r²SCAN+D4, averaged at 300 K gives orthorhombic BiCl3 (Immm, No. 71) an average effective mass of holes of 0.56 mₑ.
r2SCAN predicts that tetragonal BaPt2Al2 (I4/mmm, No. 139) has an e-ph-limited resistivity at 300 K, minimised over current direction of 11.44 micro-ohm cm, a resistivity anisotropy ρ_max/ρ_min of 3.49, a Ziman resistivity ρe-ph at T = 77 K (r²SCAN) of 3.04 micro-ohm cm, a temperature coefficient of the phonon-limited resistivity at 300 K in r2SCAN of 0.35 % per K, a Drude mean free time of electrons at 300 K from the r2SCAN functional of 12.7 fs and an unscreened plasma frequency ωp from the r²SCAN functional of 5.07 eV.
r²SCAN+rVV10, from the optical spectrum gives CaIn2Bi (P4/mmm) a plasma frequency ωp of the free electrons of 6.50 eV.
G0W0@r²SCAN predicts that monoclinic Cs2(NO3)F (Cm, No. 8) has a calculated difference between the direct and fundamental G0W0 band gaps without excitonic effects of 0.00 eV.